Computed values

PET-MAD-S 1.6+D3(BJ) (machine-learned potential) run on HgBeS2 (I-42d, tetragonal) finished: Debye temperature derived from elastic moduli = 302.4 K
PBEsol run on AlTa2C (R3m, rhombohedral) finished: Debye temperature derived from elastic moduli = 454.5 K; vs expt.: AlTa2C (211 MAX phase, P63/mmc): Debye temperature 326 K (calorimetric)
HSE06 run on RhV (P2/m, monoclinic) finished: Debye temperature derived from elastic moduli = 462.3 K
HSE06 run on Zn2TiSi (P4/mmm, tetragonal) finished: Debye temperature derived from elastic moduli = 500.3 K
PBEsol run on SnGa2ZnN4 (I-42m, tetragonal) finished: Debye temperature derived from elastic moduli = 519.4 K
PBEsol run on Ir2GeSb (Pmc21, orthorhombic) finished: Debye temperature derived from elastic moduli = 302.6 K
HSE06 run on Ga4AlN4As (I-4m2) finished: Debye temperature derived from elastic moduli = 523.3 K
PET-MAD-S 1.6 (machine-learned potential) run on V4C3 (C2/m) finished: Debye temperature derived from elastic moduli = 737.8 K
BEEF-vdW run on In2Co (P4/mmm, tetragonal) finished: Debye temperature derived from elastic moduli = 283.0 K
PBEsol run on CdZn2BeS4 (P-42m, tetragonal) finished: Debye temperature derived from elastic moduli = 351.3 K
r²SCAN run on InCu2Ba2 (Immm, orthorhombic) finished: Debye temperature derived from elastic moduli = 163.5 K
r²SCAN run on VSe (vanadium monoselenide) (P-6m2, hexagonal) finished: Debye temperature derived from elastic moduli = 497.4 K
PBEsol run on Ta2PbBa3O9 (P-3m1, trigonal) finished: Debye temperature derived from elastic moduli = 324.0 K
HSE06 run on AlPt2La2 (Immm, orthorhombic) finished: Debye temperature derived from elastic moduli = 214.8 K
PBEsol run on PdBa3As4 (Immm, orthorhombic) finished: Debye temperature derived from elastic moduli = 207.6 K
PBEsol run on BeRbAs (P-6m2, hexagonal) finished: Debye temperature derived from elastic moduli = 315.3 K